Crystal & Space group & Case & Method & net magnetization [μ_B/atom] \\
\hline
orthorhombic PtCo$_{4}$ & Immm & lattice parameters set to Co$_{4}$Ni values & DFT-HSE06 & 1.69 \\